First-principles data

Q: What does r2SCAN+D3(BJ) give for trigonal Hf3S2Te4 [P3m1]?
A: The formation enthalpy is -1.26 eV atom⁻¹.

Q: What does DFT (r2SCAN) give for orthorhombic Ti5VRhNi [Pmm2]?
A: The formation enthalpy is -0.30 eV atom⁻¹.

Q: What does PET-OMAD-S (machine-learned potential) give for tetragonal Zr7Mo [P4/mmm]?
A: The formation enthalpy is 0.06 eV atom⁻¹.

Task: estimate the PET-OMat-S (machine-learned potential) result for cubic Sc6In2N [Fm-3m].
Answer: formation enthalpy -0.75 eV atom⁻¹

Task: estimate the PET-OMat-S+D3(BJ) (machine-learned potential) result for In2AlPAs2 [P3m1].
Answer: formation enthalpy -0.23 eV atom⁻¹

Q: What does PET-OMat-S (machine-learned potential) give for hexagonal Ni7Sn [P-6m2]?
A: The formation enthalpy is -0.02 eV atom⁻¹.

Q: What does RPA@PBEsol give for tetragonal VIrCoGe [P4mm] (remark: doubtful: it includes the strain energy of another functional's geometry)?
A: The formation enthalpy is -0.12 eV atom⁻¹.

Q: What does DFT (PBEsol) give for Li2HgSiSe3Te [P1] (P1 order with 50% unlike pairs)?
A: The formation enthalpy is -0.62 eV atom⁻¹.

Task: estimate the MACE-MPA-0 (machine-learned potential) result for monoclinic RuAgCu2 [P2/m].
Answer: formation enthalpy 0.35 eV atom⁻¹

Task: estimate the vdW-DF-C09 result for alpha-phosphorus(V) nitride [C2/c] (remark: doubtful: it includes the strain energy of another functional's geometry).
Answer: formation enthalpy -0.39 eV atom⁻¹
Measurements on P3N5 (phase not stated) find a formation enthalpy of -71.4 kcal/mol (298 K).

Q: What does DFT (r2SCAN) give for tetragonal TiIr4Ge3 [I4/mmm]?
A: The formation enthalpy is -0.19 eV atom⁻¹.

Task: estimate the rev-vdW-DF2 result for cubic VCu [Pm-3m].
Answer: formation enthalpy 0.30 eV atom⁻¹